Calculated properties

We ran r²SCAN on Ag5Ca6Ga in Cmmm and found that its hyperbolic bandwidth is 0.00 eV and its mean imaginary dielectric constant ε₂ due to interband transitions at wavelengths of 800 to 2500 nm is 26.